Calculated properties

Formula & Space group & Case & Functional & Remark & Mean radial displacement of the defect's first coordination shell (positive outward) [Å] & Largest displacement of a host atom [Å] \\
\hline
NaAgN$_{2}$O$_{4}$ & Fdd2 & neutral O vacancy (3-fold site), 32-atom supercell & DFT (r2SCAN) & - & -0.322 & 0.468 \\
Ba$_{2}$SrAg$_{6}$ & P$\bar{3}$1m & neutral Sr antisite on the Ba site, 27-atom supercell & DFT (r2SCAN) & - & -0.063 & 0.101 \\
Ge$_{6}$C & R3m & neutral C vacancy (site 1 of 2), 42-atom supercell & DFT (r2SCAN) & - & -1.314 & 1.314 \\
FeAsO$_{4}$ & C2 & neutral Fe vacancy, 24-atom supercell & DFT-PBEsol & - & -0.307 & 1.024 \\
Ga$_{2}$Al$_{5}$P$_{5}$As$_{2}$ & Cm & neutral As antisite on the Al site (site 2 of 5), 28-atom supercell & DFT-PBEsol & - & 0.121 & 0.132 \\
IrCoNiAl$_{3}$ & Amm2 & neutral Al vacancy (next to 6 Al, 2 Co, 2 Ir and 4 Ni), 24-atom supercell & DFT (r2SCAN) & - & -0.016 & 0.042 \\
Ti4GeC2Bi & P-6m2 & neutral Ti-on-Bi antisite, 32-atom cell & DFT (r2SCAN) & - & -0.013 & 0.050 \\
Zr$_{2}$Nb$_{2}$C$_{3}$ & R$\bar{3}$m & neutral Nb antisite on the Zr site, 28-atom supercell & DFT (r2SCAN) & - & -0.037 & 0.042 \\
YSc$_{2}$In$_{3}$N$_{6}$ & Pmm2 & neutral In vacancy (site 3 of 3), 24-atom supercell & DFT (r2SCAN) & - & 0.180 & 0.197 \\
FeTeO$_{3}$F & P2$_{1}$/c & neutral O vacancy (site 3 of 3), 48-atom supercell & DFT (r2SCAN) & not the ground state & 0.391 & 0.570 \\
Sr$_{2}$Cu$_{4}$Ga$_{3}$Sn & P$\bar{4}$m2 & neutral Cu vacancy (site 1 of 3), 30-atom supercell & DFT (r2SCAN) & - & -0.096 & 0.171 \\
Sr2Pt3AuSi4 & P-4m2 & neutral Au vacancy, 40-atom cell & DFT (r2SCAN) & - & -0.048 & 0.086 \\
BaAgBi & P$\bar{6}$m2 & neutral Ag vacancy, 24-atom supercell & DFT (r2SCAN) & - & -0.086 & 0.086 \\
Sc2Pd2Sn & R-3m & neutral Sc-on-Pd antisite, 35-atom cell & DFT (r2SCAN) & - & 0.061 & 0.290 \\
Y2Ni4Ga3Si & P-4m2 & neutral Ni-on-Ga antisite (4-fold site), 30-atom cell & DFT (r2SCAN) & - & -0.026 & 0.188 \\
In$_{2}$Al$_{5}$P$_{4}$As$_{3}$ & R3m & neutral As vacancy (site 3 of 3), 42-atom supercell & DFT (r2SCAN) & - & -0.314 & 0.471 \\
LiIrGa2 & Fm-3m & neutral Ga-on-Li antisite, 32-atom cell & DFT (r2SCAN) & - & 0.070 & 0.317 \\
BaGa$_{2}$Ge$_{2}$ & Cmcm & neutral Ba vacancy, 30-atom supercell & DFT (r2SCAN) & - & -0.028 & 0.086 \\
K$_{2}$Pb$_{2}$Ge$_{2}$O$_{7}$ & P$\bar{3}$ & neutral O vacancy (4-fold site), 26-atom supercell & hybrid DFT (HSE06) & - & -0.058 & 0.492 \\
Cd3Hg2ZnS6 & P3m1 & neutral Hg vacancy (site 2 of 2), 48-atom cell & DFT (r2SCAN) & - & -0.200 & 0.214 \\
inverse spinel NiMn$_{2}$O$_{4}$ & Imma & neutral O vacancy (next to 3 Mn and 1 Ni), 28-atom supercell & DFT (r2SCAN) & - & 0.118 & 0.271 \\
ScZrSi & P4/nmm & neutral Sc-on-Zr antisite, 24-atom cell & DFT (r2SCAN) & - & -0.008 & 0.023 \\
MgCu2Zn10 & P-1 & neutral Cu vacancy, 26-atom cell & DFT (r2SCAN) & - & -0.064 & 0.137 \\
CsHF & C2/m & neutral Cs vacancy, 24-atom supercell & DFT-PBEsol & - & 0.393 & 1.139 \\